Task: estimate the r2SCAN result for the (210) surface of LaIrIn (space group Pnma).
Answer: r²SCAN adsorption energy E_ads of molecularly adsorbed CH₄ -0.20 eV

Task: estimate the r2SCAN result for the (001) surface of Y3Zr2Sn2Sb (space group P4/nmm).
Answer: r²SCAN adsorption energy E_ads of molecularly adsorbed CH₄ -0.15 eV

Q: What does r2SCAN give for Zn₂₇Ir₁₈Ru₁₉Mo₁₆(100) (space group Amm2)?
A: The r²SCAN adsorption energy E_ads of molecularly adsorbed CH₄ is -0.14 eV.

Task: estimate the r2SCAN result for Cu₄Si(110) (space group P2₁3).
Answer: r²SCAN adsorption energy E_ads of molecularly adsorbed CH₄ -0.07 eV

Task: estimate the r2SCAN result for the (001) surface of Ni6RhZn3Ga2 (space group P1).
Answer: r²SCAN adsorption energy E_ads of molecularly adsorbed CH₄ -0.08 eV

Task: estimate the r2SCAN result for the (001) surface of RbW5ReAsTe7 (space group P1).
Answer: r²SCAN adsorption energy E_ads of molecularly adsorbed CH₄ -0.11 eV

Task: estimate the r2SCAN result for the (110) surface of NbNi4Cu4InGa6 (space group P-43m).
Answer: r²SCAN adsorption energy E_ads of molecularly adsorbed CH₄ -0.36 eV

Q: What does r2SCAN give for MgB₂C₂(100) (space group Pnnm)?
A: The r²SCAN adsorption energy E_ads of molecularly adsorbed CH₄ is -0.24 eV.

Q: What does r2SCAN give for the (110) surface of CrTaO4 (space group P-421m)?
A: The r²SCAN adsorption energy E_ads of molecularly adsorbed CH₄ is -0.33 eV.

Q: What does r2SCAN give for ordered Mg₀.₅Zn₀.₅SnAs₂(110) (space group I4̄)?
A: The r²SCAN adsorption energy E_ads of molecularly adsorbed CH₄ is -0.06 eV.

Task: estimate the r2SCAN result for MoIn₄Ni₈Te₈(0001) (space group P6₃/mmc).
Answer: r²SCAN adsorption energy E_ads of molecularly adsorbed CH₄ -0.45 eV

Task: estimate the r2SCAN result for Zn₃CuIrLi(112̄0) (space group P3m1).
Answer: r²SCAN adsorption energy E_ads of molecularly adsorbed CH₄ -0.11 eV

Q: What does r2SCAN give for Ir₂SnTe₂S(001) (space group P2₁)?
A: The r²SCAN adsorption energy E_ads of molecularly adsorbed CH₄ is -0.16 eV.

Task: estimate the r2SCAN result for B20 RhSi(100) (space group P2₁3).
Answer: r²SCAN adsorption energy E_ads of molecularly adsorbed CH₄ -0.12 eV

Q: What does r2SCAN give for TaIn₄Ni₈Te₈(0001) (space group P6₃/mmc)?
A: The r²SCAN adsorption energy E_ads of molecularly adsorbed CH₄ is -0.49 eV.

Q: What does r2SCAN give for Cu₂₁IrRh₆Mg₁₄(0001) (space group R3̄)?
A: The r²SCAN adsorption energy E_ads of molecularly adsorbed CH₄ is -0.11 eV.

Task: estimate the r2SCAN result for the (10-10) surface of Hf3ZrTi5 (space group P-62m).
Answer: r²SCAN adsorption energy E_ads of molecularly adsorbed CH₄ -0.15 eV

Task: estimate the r2SCAN result for Bi₃Th₅(0001) (space group P6₃/mcm).
Answer: r²SCAN adsorption energy E_ads of molecularly adsorbed CH₄ -0.14 eV